Calculated properties

Calculations on vanadium tungsten silicide (V3W3Si2) in #155 with r2SCAN, with independent particles yield an extinction coefficient κ of the film at a wavelength of 193 nm of 2.21 and a thin-film refractive index (n) at λ = 193 nm of 1.89.
With r²SCAN, we obtain for Er6Ni2Sn in Immm a formation energy per atom of -0.5 eV per atom.
With r²SCAN, we obtain for T′-phase La2CuO4 a formation energy per atom of -2.8 eV per atom.
With r2SCAN+rVV10, we obtain for yttrium copper telluride (Y7Cu3Te12) in #1 a modulus of rigidity of 23 GPa and an elastic modulus (E) of 58 GPa.
Calculations on HfBi intermetallic in #63 with r2SCAN, for the best-conducting or the mean polarisation (remark: above a zero of ε1 at 0.37 eV that is too damped to count) yield a lowest plasmon resonance energy (max-conductivity or avg. polarization) of 17.10 eV.
Calculations on zirconium niobium oxide (ZrNb2O6) in #136 (NM calculation) with r2SCAN+rVV10 yield a calculated energy band gap of 0.2 eV.
Calculations on Sb8Te9 in #166 with r2SCAN+rVV10 yield a phonon mean free path at 50% cumulative lattice thermal conductivity at room temperature (BTE, r2SCAN) of 9.5 nm and a four-phonon scattering fraction for heat-carrying modes at room temperature from the Boltzmann transport equation with r2SCAN of 11.2 %.
With r2SCAN+rVV10, we obtain for Zr2Co2Zn intermetallic in #71 a ρ of 7.74 g/cm³, an energy relative to competing phases of 41 meV/atom, an atomisation energy per atom of 5.00 eV per atom and an electronic density of states at the Fermi level N(EF) of 0.58 per eV per atom.
With r²SCAN, we obtain for the (10-12) face of Sc2Fe3Al intermetallic in #194 a vacuum work function of 3.4 eV.
With r2SCAN+rVV10, we obtain for scandium gallium telluride (Sc4GaTe3) in #13 a compression modulus of 67 GPa.
Calculations on KBS2 in #167 with r²SCAN yield a modulus of rigidity of 6 GPa and an elastic modulus (E) of 17 GPa.
Calculations on La2SiO5 in P21/c with r²SCAN yield a net spin moment of 0.0 Bohr magnetons per atom.